{"formula": "FrBe₂BO₃F₂", "sg": "R32", "xc": "hybrid DFT (HSE06)", "computed band-gap energy [eV]": 7.31}
{"formula": "CsIrS₂", "sg": "P3̄m1", "xc": "hybrid DFT (HSE06)", "electron effective mass [m0]": 0.59}
{"formula": "TaNbCo3Cu", "sg": "R3m", "xc": "DFT (PBEsol)", "wavenumber of the lowest-lying optical phonon at the Brillouin zone centre (negative if imaginary) [cm-1]": -85.29}
{"formula": "Pt₃TeO₂Se₃", "sg": "Cm", "xc": "rVV10", "bulk modulus [GPa]": 49}
{"formula": "LaYCN₂O₂", "sg": "P3m1", "xc": "vdW-DF-cx", "remark": "without LO-TO splitting", "top zone-centre optical mode [cm-1]": 2076}
{"formula": "BaSr₂ZnSi₂O₈", "sg": "P3̄m1", "xc": "CAM-B3LYP", "atomic volume [Å³ per atom]": 13.3}
{"formula": "Y₂InSi", "sg": "Amm2", "xc": "DFT (PBEsol)", "remark": "without LO-TO splitting", "top zone-centre optical mode [cm-1]": 277}
{"formula": "RbScTe₂", "sg": "P6₃/mmc", "case": "(0001)-plane biaxial strain: +1.6%, cell clamped out of plane", "xc": "DFT (LDA)", "computed band-gap energy [eV]": 0.74}